Computed values

crystal, symmetry, system, method, arsenic heat of solution [eV], solution energy of As at the solubility limit [eV], V(cell with one As solute) − V(pristine cell) [Å³], enthalpy of solution at saturation relative to that from the pure element [eV]
CoNi₃Si₄, #146, single arsenic impurity atom, r²SCAN, 1.46, 1.63, 5.3, 0.17